First-principles data

Compound	System	Theory	Shortest distance from the molecule's Cl to the surface's W [Å]	Shortest distance from the molecule's Mo to the surface's W [Å]	Height of the precursor's Mo above the undisturbed layer's top heavy atom [Å]	Net Bader charge of the adsorbed molecule [e]
clean W(110)	MoCl5 adsorbed on a full inhibitor layer of butyl(dimethylamino)dimethylsilane (bound by SiMe2(nBu)(NMe2) → SiC8H20N* + ½ H2; 2.0 per nm²), less one molecule per cell,, 1.48 nm² periodic slab model	r²SCAN+rVV10	2.48	2.55	-2.9	-2.03